Simulation summary

Task: estimate the r²SCAN result for a neutral Al-on-Sc antisite (site 2 of 2) in YSc4AlN6 (C2/m) (36-atom cell).
Answer: mean radial displacement of the defect's first coordination shell (positive outward) -0.064 Å

Task: estimate the r2SCAN+D3(BJ) result for a neutral vacancy on the Se sublattice (site 4 of 4) in SnPt2S2Se4 (P3m1) (periodic cell with 36 atoms).
Answer: mean radial displacement of the defect's first coordination shell (positive outward) 0.029 Å and maximum host-atom displacement 0.077 Å

Q: What does r²SCAN give for neutral Hf on the Cr site in ordered Hf0.5Ti0.5Cr2 (F-43m) (periodic cell with 24 atoms)?
A: The mean radial displacement of the defect's first coordination shell (positive outward) is 0.105 Å and the maximum host-atom displacement is 0.113 Å.

Task: estimate the r²SCAN result for neutral Ti on the Ga site in Ti2Ga (I4/mmm) (periodic cell with 27 atoms).
Answer: mean radial displacement of the defect's first coordination shell (positive outward) 0.032 Å and maximum host-atom displacement 0.207 Å

Q: What does r²SCAN give for a neutral vacancy on the Fe sublattice in TiFePt2 (P4/mmm) (periodic cell with 32 atoms) (remark: doubtful)?
A: The mean radial displacement of the defect's first coordination shell (positive outward) is -0.021 Å and the maximum host-atom displacement is 0.075 Å.

Q: What does GGA-PBEsol give for a neutral Al vacancy (site 2 of 4) in In3Al4P4Sb3 (R3m) (42-atom cell)?
A: The mean radial displacement of the defect's first coordination shell (positive outward) is -0.474 Å and the maximum host-atom displacement is 2.048 Å.

Q: What does r²SCAN give for neutral Ti on the Mo site (site 3 of 3) in TiMo3Ge7Si (Pm) (periodic cell with 24 atoms)?
A: The mean radial displacement of the defect's first coordination shell (positive outward) is 0.018 Å and the maximum host-atom displacement is 0.046 Å.

Task: estimate the r²SCAN result for a neutral vacancy on the Sr sublattice in Sr2Au3Ga6 (P31m) (periodic cell with 33 atoms).
Answer: mean radial displacement of the defect's first coordination shell (positive outward) -0.069 Å and maximum host-atom displacement 0.335 Å

Q: What does r²SCAN give for neutral Ta on the vanadium site in Ta2VRu5 (Pbam) (periodic cell with 32 atoms)?
A: The mean radial displacement of the defect's first coordination shell (positive outward) is 0.054 Å and the maximum host-atom displacement is 0.071 Å.

Q: What does r²SCAN give for neutral Au on the Bi site in AuNiBi (F-43m) (periodic cell with 24 atoms)?
A: The mean radial displacement of the defect's first coordination shell (positive outward) is 0.009 Å and the maximum host-atom displacement is 0.114 Å.

Q: What does r²SCAN give for a neutral S vacancy (site 2 of 8) in Cd3ZnS4 (P3m1) (48-atom cell)?
A: The mean radial displacement of the defect's first coordination shell (positive outward) is -0.470 Å and the maximum host-atom displacement is 0.642 Å.

Q: What does GGA-PBEsol give for a neutral Mo vacancy (site 3 of 4) in W2Mo7Pt3 (Pm) (24-atom cell)?
A: The mean radial displacement of the defect's first coordination shell (positive outward) is -0.027 Å and the maximum host-atom displacement is 0.117 Å.

Q: What does r²SCAN give for a neutral vacancy on the Nb sublattice in Rb2NbSeCl5 (I4mm) (periodic cell with 36 atoms)?
A: The mean radial displacement of the defect's first coordination shell (positive outward) is -0.380 Å and the maximum host-atom displacement is 2.334 Å.

Q: What does r²SCAN give for a neutral vacancy on the C sublattice in V2W3CN4 (P3m1) (periodic cell with 40 atoms)?
A: The mean radial displacement of the defect's first coordination shell (positive outward) is 0.021 Å and the maximum host-atom displacement is 0.112 Å.

Task: estimate the r²SCAN result for a neutral Pd-on-Cu antisite (site 3 of 7) in Pd3Cu13 (Amm2) (32-atom cell).
Answer: mean radial displacement of the defect's first coordination shell (positive outward) 0.035 Å and maximum host-atom displacement 0.058 Å

Q: What does r²SCAN give for a neutral vacancy on the Al sublattice (next to 8 Cu and 4 Ti) in TiCu4ZnAl2 (P4/mmm) (periodic cell with 32 atoms)?
A: The mean radial displacement of the defect's first coordination shell (positive outward) is 0.002 Å and the maximum host-atom displacement is 0.128 Å.

Task: estimate the r²SCAN result for a neutral vacancy on the Sc sublattice (3-fold site) in Sc3Si (Pnma) (periodic cell with 32 atoms).
Answer: mean radial displacement of the defect's first coordination shell (positive outward) -0.010 Å and maximum host-atom displacement 0.218 Å

Q: What does r²SCAN give for a neutral vacancy on the Cu sublattice (next to 2 Cu, 4 Pt and 6 Zn) in Pt2Cu3Zn3 (Pmmm) (periodic cell with 32 atoms)?
A: The mean radial displacement of the defect's first coordination shell (positive outward) is -0.026 Å and the maximum host-atom displacement is 0.084 Å.

Task: estimate the r²SCAN result for neutral Sn on the Ge site (site 1 of 2) in ordered La4Ge2.5Sn0.5 (I-4) (periodic cell with 28 atoms).
Answer: mean radial displacement of the defect's first coordination shell (positive outward) 0.063 Å and maximum host-atom displacement 0.103 Å

Task: estimate the r²SCAN result for neutral Ge on the Fe site in Mn2FeGe3 (Cmmm) (periodic cell with 36 atoms).
Answer: mean radial displacement of the defect's first coordination shell (positive outward) 0.073 Å and maximum host-atom displacement 0.166 Å

Q: What does GGA-PBEsol give for neutral Co on the vanadium site (next to 10 Co and 2 V) in V3Co13 (Amm2) (periodic cell with 32 atoms) (remark: doubtful)?
A: The mean radial displacement of the defect's first coordination shell (positive outward) is -0.023 Å and the maximum host-atom displacement is 0.089 Å.

Task: estimate the r²SCAN result for a neutral vacancy on the Pd sublattice (site 3 of 5) in CrPd14Te (P4/mmm) (periodic cell with 32 atoms).
Answer: mean radial displacement of the defect's first coordination shell (positive outward) -0.039 Å and maximum host-atom displacement 0.043 Å

Task: estimate the GGA-PBEsol result for a neutral In vacancy (site 5 of 7) in In7GaAsSb7 (P1) (48-atom cell).
Answer: mean radial displacement of the defect's first coordination shell (positive outward) -0.322 Å and maximum host-atom displacement 0.858 Å

Q: What does r²SCAN give for a neutral vacancy on the Rh sublattice in RhPtAl2 (Cmmm) (periodic cell with 32 atoms)?
A: The mean radial displacement of the defect's first coordination shell (positive outward) is -0.032 Å and the maximum host-atom displacement is 0.072 Å.

Task: estimate the HSE result for a neutral vacancy on the Te sublattice (next to 1 Cd and 3 Mg) in MgCd5S4Te2 (P3m1) (periodic cell with 36 atoms).
Answer: mean radial displacement of the defect's first coordination shell (positive outward) -0.490 Å and maximum host-atom displacement 1.040 Å

Task: estimate the r²SCAN result for a neutral vacancy on the Sr sublattice in SrAuZn3 (I4mm) (periodic cell with 25 atoms).
Answer: mean radial displacement of the defect's first coordination shell (positive outward) -0.027 Å and maximum host-atom displacement 0.061 Å

Task: estimate the r²SCAN result for neutral Pt on the P site (4-fold site) in Ca2MgPt7P3 (I-4m2) (periodic cell with 26 atoms).
Answer: mean radial displacement of the defect's first coordination shell (positive outward) 0.202 Å and maximum host-atom displacement 0.214 Å

Task: estimate the r²SCAN result for a neutral vacancy on the vanadium sublattice (site 3 of 5) in V12Al3Ge (Pmmm) (periodic cell with 32 atoms).
Answer: mean radial displacement of the defect's first coordination shell (positive outward) 0.037 Å and maximum host-atom displacement 0.094 Å

Q: What does HSE give for a neutral vacancy on the O sublattice (site 8 of 8) in HfSn3O8 (Cm) (periodic cell with 36 atoms)?
A: The mean radial displacement of the defect's first coordination shell (positive outward) is 0.010 Å and the maximum host-atom displacement is 0.260 Å.

Q: What does r²SCAN give for a neutral Sc-on-Co antisite in Sc2CoSnO6 (R3) (40-atom cell)?
A: The mean radial displacement of the defect's first coordination shell (positive outward) is -0.021 Å and the maximum host-atom displacement is 0.079 Å.

Q: What does r²SCAN give for a neutral vacancy on the Ni sublattice (site 3 of 4) in TiNi9Zn2 (P4/mmm) (periodic cell with 48 atoms)?
A: The mean radial displacement of the defect's first coordination shell (positive outward) is -0.019 Å and the maximum host-atom displacement is 0.054 Å.

Task: estimate the r²SCAN result for neutral In on the Au site in AuInSb (F-43m) (periodic cell with 48 atoms).
Answer: mean radial displacement of the defect's first coordination shell (positive outward) 0.125 Å and maximum host-atom displacement 0.138 Å